DD-RSH-CAM run on zinc-blende GaAs (F-43m), O on As's site finished: distance from the O atom to its nearest neighbour, Ga (charge +1) = 2.00 Å, displacement of the O atom from the lattice site (charge +1) = 0.48 Å, distance from the O atom to its nearest neighbour, Ga (charge 0) = 1.97 Å, displacement of the O atom from the lattice site (charge 0) = 0.49 Å, distance from the O atom to its nearest neighbour, Ga (charge -1) = 1.94 Å, displacement of the O atom from the lattice site (charge -1) = 0.79 Å
r²SCAN+rVV10 run on zinc-blende GaSb (F-43m), O on Sb's site (remark: this charge state isn't settled) finished: distance from the O atom to its nearest neighbour, Ga (charge -1) = 1.99 Å, displacement of the O atom from the lattice site (charge -1) = 0.72 Å